Computed values

| Crystal | Symmetry | Method | a [Å] | b-axis length [Å] | c [Å] | Density [g/cm^3] | Average nearest-neighbor distance [Å] |
|---|---|---|---|---|---|---|---|
| Ti5NbIr6 | Immm | r²SCAN | 4.185 | 7.023 | 12.24 | 13.72 | 2.625 |